| Formula | Space group | Case | measured | Functional | Bulk modulus [GPa] |
|---|---|---|---|---|---|
| hcp Al | P63/mmc, No. 194 | - | Al (Fm-3m): bulk modulus = 75.2 GPa | DFT (PBE) | 75 |
| ScInN2 | R-3m | - | - | DFT (PBE) | 179 |
| ordered Ta0.5Nb0.5N | Imm2, No. 44 | - | - | DFT (PBEsol) | 351 |
| Al2Ga3InP6 | Cm, No. 8 | - | - | PET-OMAD-S (machine-learned potential) | 77 |
| BaLi2Se4Sn | I-42m, No. 121 | - | - | PET-OMat-S (machine-learned potential) | 30 |
| GeTi | Fm-3m, No. 225 | - | - | MACE-MPA-0 (machine-learned potential) | 128 |
| O2Ru | P42/mnm, No. 136 | - | bulk modulus = 270 GPa (rutile, isothermal) | PET-OMat-S (machine-learned potential) | 258 |
| cubic perovskite BaO3Zr | - | started as Pm-3m | - | MACE-MPA-0 (machine-learned potential) | 150 |
| Zn5S2SeTe2 | C222 | - | - | MACE-MPA-0 (machine-learned potential) | 52 |
| HfO2 | Pca21, No. 29 | - | HfO2 (PbCl2 type, Pnma): bulk modulus = 340 GPa | MACE-MPA-0 (machine-learned potential) | 208 |
| GaN4Sc2Y | P2/m, No. 10 | - | - | DFT (PBEsol) | 191 |
| Al3As2Sb | P3m1, No. 156 | on the lattice of Ga3As2Sb | - | DFT (PBEsol) | 68 |